Task: estimate the r²SCAN result for an In atom (with a share of the trapped electrons; neighbours O at 2.18, 2.28 and 2.42 Å; nearest metal Ga at 3.05 Å; 3.42 Å from the defect) at interstitial H (charge -1; as a hydroxyl; nearest metals Zn at 2.4 Å, Zn at 2.5 Å, Zn at 2.6 Å, In at 3.3 Å and Ga at 3.4 Å) in low-density amorphous InGaZnO4 (5.53 g/cm³) (remark: not checked against measurements; a learned potential made the glass; it may ionize in a larger cell; metals trap two of the electrons, and in HSE06 such forms are almost never as stable as charge +1; includes a lasting rearrangement of the glass; without the cell's charged background, about 0.2 eV higher per unit of positive charge; with the core hole its sign may differ).
Answer: initial-state In 1s binding energy relative to the average for indium in the defect-free film 0.31 eV and initial-state ΔBE(In 1s) vs. the same atom without the defect -0.57 eV

Q: What does r²SCAN give for an In atom (bonded to 6 O; 3.46 Å from the defect) at interstitial H (charge -1; as H on metal; nearest metals In at 1.7 Å, In at 2.2 Å, Zn at 2.3 Å, Zn at 3.4 Å and In at 3.5 Å) in amorphous In-Ga-Zn oxide (In:Ga:Zn = 10:1:1) (remark: not checked against measurements; a learned potential made the glass; usually not the lowest form at this charge; includes a lasting rearrangement of the glass; without the cell's charged background, about 0.2 eV higher per unit of positive charge; with the core hole its sign may differ)?
A: The initial-state In 1s binding energy relative to the average for indium in the defect-free film is 0.13 eV and the initial-state ΔBE(In 1s) vs. the same atom without the defect is 0.16 eV.

Q: What does r²SCAN give for an In atom (bonded to 4 O and 1 H; to 4 O without the defect; 2.01 Å from the defect) at interstitial H (charge -1; as H on metal; nearest metals Zn at 1.7 Å, In at 2.0 Å, Zn at 2.4 Å, Ga at 3.2 Å and In at 3.2 Å) in amorphous In-Ga-Zn oxide (In:Ga:Zn = 4:2:3) (remark: not checked against measurements; a learned potential made the glass; usually not the lowest form at this charge; without the cell's charged background, about 0.2 eV higher per unit of positive charge; with the core hole its sign may differ)?
A: The initial-state In 1s binding energy relative to the average for indium in the defect-free film is -0.49 eV and the initial-state ΔBE(In 1s) vs. the same atom without the defect is -0.21 eV.

Q: What does r²SCAN give for an In atom (bonded to 5 O; 2.90 Å from the defect) at an O vacancy holding one H (charge +1; as H on metal; the missing O was bonded to 3 In; nearest metals In at 1.9 Å, In at 2.0 Å, In at 2.9 Å, In at 3.6 Å and In at 3.7 Å) in amorphous In2O3 (remark: not checked against measurements; a learned potential made the glass; without the cell's charged background, about 0.2 eV higher per unit of positive charge; with the core hole its sign may differ)?
A: The initial-state In 1s binding energy relative to the average for indium in the defect-free film is 0.33 eV and the initial-state ΔBE(In 1s) vs. the same atom without the defect is 0.51 eV.

Q: What does r²SCAN give for an In atom (bonded to 4 O; to 5 O without the defect; 1.98 Å from the defect) at an O vacancy (charge 0; the missing O was bonded to 3 In; nearest metals In at 1.8 Å, In at 2.0 Å, In at 2.0 Å, Ga at 3.2 Å and In at 3.6 Å) in amorphous In-Ga oxide (In:Ga = 1:1) (remark: not checked against measurements; a learned potential made the glass; with the core hole its sign may differ)?
A: The initial-state In 1s binding energy relative to the average for indium in the defect-free film is 0.51 eV and the initial-state ΔBE(In 1s) vs. the same atom without the defect is 0.50 eV.